## monoclinic Ga4BNP4 [Cm, #8], neutral phosphorus vacancy (site 1 of 4), supercell of 30 atoms
N12 results
remark: doubtful: the moment doesn't fit the electron count, so bands are partly filled on this k-mesh
net μ_spin per cell: 0.778 Bohr magnetons
maximum spin magnetic moment on a single atom: 0.157 Bohr magnetons